- amorphous HfO2 with 6.7 OH per nm², tricarbonyl(trimethylenemethane)ruthenium adsorbed on a full inhibitor layer of acetylacetone (enol) (bound by Hacac + OH* → C5H7O2* + H2O; 3.3 per nm²), less one molecule per cell,, 1.19 nm² cell: ωB97M-V//r²SCAN+rVV10 (remark: not checked against measurements; one patch of a glass that a learned potential made) E_ads of the molecule (negative = bound) -0.58 eV
- pristine Ru(0001), (dimethylamino)trimethylsilane adsorbed, simulation cell cross-section 1.01 nm²: optB88-vdW//r²SCAN+rVV10 (remark: not checked against measurements) E_ads of the molecule (negative = bound) -1.15 eV
- amorphous Si3N4 with 4.3×10¹⁴ cm⁻² NH2 and 4.3×10¹⁴ cm⁻² NH, tetrakis(dimethylamido)titanium adsorbed on a full inhibitor layer of acetic acid (bound by AcOH + NH2* → C2H3O2* + NH3; 4.3 per nm²), simulation cell cross-section 1.16 nm²: rev-vdW-DF2//r²SCAN+rVV10 (remark: not checked against measurements; one patch of a glass that a learned potential made; the slab has a lower form) E_ads of the molecule (negative = bound) -0.73 eV
- bare W(110), bis(tert-butylimido)bis(dimethylamido)molybdenum adsorbed on a full inhibitor layer of butylphosphonic acid (bound by BuPO3H2 → PC4H10O3* + ½ H2; 5.4 per nm²), less one molecule per cell,, 1.48 nm² cell: optB88-vdW//r²SCAN+rVV10 (remark: not checked against measurements; the reference layer relaxed to a lower form) E_ads of the molecule (negative = bound) -0.93 eV
- hydroxylated m-ZrO2(-111) with 4.5 bridging OH/nm², HfCl4 adsorbed on a full inhibitor layer of acetylacetone (enol) (bound by Hacac + OH* → C5H7O2* + H2O; 3.0 per nm²), less one molecule per cell,, simulation cell cross-section 1.33 nm²: ωB97M-V//r²SCAN+rVV10 (remark: not checked against measurements; the reference layer relaxed to a lower form) E_ads of the molecule (negative = bound) -2.29 eV
- pristine Cu(111), bis(diethylamino)silane adsorbed, simulation cell cross-section 1.48 nm²: rev-vdW-DF2//r²SCAN+rVV10 (remark: this method missed its lab check on desorption) E_ads of the molecule (negative = bound) -1.20 eV
- a-SiO2 with a surface OH coverage of 4.1 per nm², Mo(CO)6 adsorbed on a full inhibitor layer of butyl(dimethylamino)dimethylsilane (bound by SiMe2(nBu)(NMe2) + H* → SiC6H15* + C2H7N; 2.1 per nm²), simulation cell cross-section 1.45 nm²: HSE06-D3(BJ)//r²SCAN+rVV10 (remark: not checked against measurements; one patch of a glass that a learned potential made; the slab has a lower form) E_ads of the molecule (negative = bound) -0.52 eV
- clean TiN(100) surface, bis(ethylcyclopentadienyl)ruthenium adsorbed on a full inhibitor layer of 1,3-dimethylimidazol-2-ylidene (bound by IMe → C5H7N2* + ½ H2; 3.4 per nm²), less one molecule per cell,, simulation cell cross-section 1.78 nm²: optB88-vdW//r²SCAN+rVV10 (remark: not checked against measurements) E_ads of the molecule (negative = bound) -1.16 eV
- a-Al2O3 with a surface OH coverage of 7.2 per nm², benzenethiol adsorbed, simulation cell cross-section 1.11 nm²: r²SCAN+rVV10 (remark: not checked against measurements; one patch of a glass that a learned potential made; the slab has a lower form) E_ads of the molecule (negative = bound) -1.07 eV
- amorphous WO3 with 4.1 OH/nm² (model of the native oxide on W), tris(acetylacetonato)ruthenium adsorbed, simulation cell cross-section 1.46 nm²: rev-vdW-DF2//r²SCAN+rVV10 (remark: not checked against measurements; one patch of a glass that a learned potential made) E_ads of the molecule (negative = bound) -1.32 eV
- amorphous TiO2 with 4.1 OH per nm², tetrakis(dimethylamido)hafnium adsorbed on a full inhibitor layer of bis(dimethylamino)dimethylsilane (bound by SiMe2(NMe2)2 + H* → SiC4H12N* + C2H7N; 2.0 per nm²), 1.46 nm² cell: HSE06-D3(BJ)//r²SCAN+rVV10 (remark: not checked against measurements; one patch of a glass that a learned potential made) E_ads of the molecule (negative = bound) -1.01 eV
- pristine Mo(110), HfCl4 adsorbed on a full inhibitor layer of (dimethylamino)trimethylsilane (bound by SiMe3(NMe2) → SiC5H14N* + ½ H2; 2.0 per nm²), simulation cell cross-section 1.54 nm²: optB88-vdW//r²SCAN+rVV10 (remark: not checked against measurements; it binds more strongly between the inhibitors) E_ads of the molecule (negative = bound) -0.56 eV
- Cu2O(100) with 5.6 bridging OH/nm² (model of native copper oxide), MoCl5 adsorbed on a full inhibitor layer of ethanol (bound by EtOH + OH* → C2H5O* + H2O; 5.6 per nm²), simulation cell cross-section 1.43 nm²: optB88-vdW//r²SCAN+rVV10 (remark: not checked against measurements; the adsorbed precursor is ionized, so this holds only at about one per cell) E_ads of the molecule (negative = bound) -1.08 eV
- bare C54-TiSi2(001), tetrakis(dimethylamido)hafnium adsorbed on a full inhibitor layer of aniline (bound by aniline → C6H6N* + H*; 4.5 per nm²), less one molecule per cell,, 1.57 nm² cell: optB88-vdW//r²SCAN+rVV10 (remark: not checked against measurements; other bonds change too; the slab has a lower form) E_ads of the molecule (negative = bound) -1.20 eV
- pristine Co(0001), HfCl4 adsorbed on a full inhibitor layer of butanal (bound by butanal → C4H7O* + ½ H2; 6.1 per nm²), less one molecule per cell,, simulation cell cross-section 1.47 nm²: optB88-vdW//r²SCAN+rVV10 (remark: not checked against measurements; the reference layer relaxed to a lower form) E_ads of the molecule (negative = bound) -0.31 eV
- pristine Pt(111), MoO2Cl2 adsorbed on a full inhibitor layer of aniline (bound by aniline → aniline*; 1.8 per nm²), simulation cell cross-section 1.67 nm²: rev-vdW-DF2//r²SCAN+rVV10 (remark: not checked against measurements) E_ads of the molecule (negative = bound) -1.10 eV
- a-Ta2O5 with a surface OH coverage of 4.7 per nm², HfCl4 adsorbed on a full inhibitor layer of (dimethylamino)trimethylsilane (bound by SiMe3(NMe2) + H* → SiC3H9* + C2H7N; 3.9 per nm²), less one molecule per cell,, simulation cell cross-section 1.27 nm²: optB88-vdW//r²SCAN+rVV10 (remark: not checked against measurements; one patch of a glass that a learned potential made; the slab has a lower form) E_ads of the molecule (negative = bound) -0.83 eV